Calculated properties

When a Pca2_1 Hf<sub>0.5</sub>Zr<sub>0.5</sub>O<sub>2</sub> (011) slab in vacuum (8 cation layers) (1×2 slab, polar along c, layer-by-layer Hf/Zr ordering, each 75 Å² cell carrying 3 added OH⁻ on its positive face and as many H⁺ on its negative face) is calculated with one-shot HSE06 on r2SCAN+rVV10 orbitals and geometries (remark: not checked against measurements; includes the effect of the field from its faces' net charge; the bare film is only metastable; it may have no barrier to the lower form; only metastable), the E<sub>ads</sub> per charge pair put on the faces of the bare film by taking up H<sub>2</sub>O (negative if favourable) is -2.207 eV.

We ran one-shot HSE06 on r2SCAN+rVV10 orbitals and geometries on a free-standing (110) film of 6 cation layers cut from tetragonal (P42/nmc) ZrO2 (indexed on a 3.6 × 3.6 × 5.2 Å cell, with 4 H2O taken up on each face per 26 Å² cell) (remark: the same calculation in r2SCAN+rVV10 missed its lab check; the bare film is only metastable) and found that its average adsorption energy E<sub>ads</sub> per H<sub>2</sub>O molecule, referenced to the clean slab (negative if favourable) is -1.048 eV.

We ran r2SCAN+rVV10 on a free-standing (001) film of 6 cation layers cut from antipolar orthorhombic (Pbca) HfO2 (indexed on a 10.0 × 5.2 × 5.0 Å cell, with 5 H2O taken up on each face per 52 Å² cell) (remark: this method missed its lab check; the bare film is only metastable) and found that its average adsorption energy E<sub>ads</sub> per H<sub>2</sub>O molecule, referenced to the clean slab (negative if favourable) is -1.554 eV.